DFT results

Crystal & Symmetry & Case & Theory & Remark & Result & expt. \\
\hline
orthorhombic Ca$_2$In & Pnma & - & r2SCAN & - & heat of formation -0.47 eV atom⁻¹ & - \\
monoclinic Ag$_2$CdSiTeS$_3$ & Cm & - & DD-RSH-CAM with spin-orbit coupling & - & offset of the lowest direct gap above the band gap calculated with DD-RSH-CAM 0.20 eV & - \\
La4N3S & R-3m & (01-18) surface & r2SCAN & - & γ$_{surf}$ 0.66 J/m2 & - \\
triclinic Ag$_{12}$GaAl$_{11}$Se$_{12}$S$_{12}$ & P1 & - & r2SCANh & - & computed energy gap including spin-orbit interaction 2.66 eV; crystallographic density D$_x$ 4.54 g/cm³; energy relative to competing phases 8 meV/atom & - \\
AlS & P63/mmc & - & r2SCAN+rVV10 & - & bulk modulus 35 GPa & - \\
Li3Pb & Fm-3m & - & r2SCAN & - & bulk modulus 27 GPa & - \\
monoclinic ordered Hf$_{2.5}$Zr$_{0.5}$C$_2$ & C2/m & - & r2SCAN, harmonic & - & minimum optical phonon frequency at q = 0 (r2SCAN, imaginary given as negative) 105 cm^-1; r2SCAN wavenumber of the highest optical mode at Γ excluding the non-analytical term 633 cm^-1; minimum r2SCAN phonon frequency at cell-doubling zone-boundary points (negative if imaginary) 25 cm^-1; largest-magnitude imaginary frequency in the r2SCAN phonon spectrum (shown as negative, 0 if none) 0 cm^-1; upper limit of the r2SCAN phonon spectrum 633 cm^-1; centre of gravity of the r²SCAN vibrational density of states 308 cm^-1 & - \\
D022 TiAl$_3$ & I4/mmm & Pd$_{i}$ defect & r2SCAN & with the framework broken & binding energy of an extra palladium atom to the host lattice -0.49 eV & - \\
triclinic Bi$_{16}$TiO$_{19}$(SO$_3$)$_7$ & P1 & - & HSE06 & - & net magnetic moment μ 0.00 μB per atom & - \\
Sr2Pt4In3 & Cmce & - & PBEsol & - & volume per atom 21.1 Å³ per atom & - \\
orthorhombic Mn$_3$Pd$_5$ & Cmmm & - & r2SCAN & - & rigidity modulus 63 GPa; Young's modulus 166 GPa & - \\
Mg2ZrIr3 & Cmmm & - & r2SCAN & - & volume per atom 15.8 Å³ per atom & - \\
tetragonal Co$_4$Pt$_5$(301) slab & I4/mmm & - & RPBE & - & ΔE$_{ads}$ of undissociated H$_2$O at the RPBE level -0.26 eV & - \\
Bi$_2$Ir & P2$_1$/c & - & r2SCAN+rVV10 & - & computed VBM–CBM gap 0.00 eV & band gap 0 eV (monoclinic, a metal, no gap) \\
Ag3AuCd & P21/m & (010) surface & r2SCAN & - & work function Φ 4.52 eV & - \\
monoclinic Nd$_3$GdAl$_4$O$_{12}$ & Pm & - & HSE06 & 4f levels left out & computed VBM–CBM gap 5.59 eV & - \\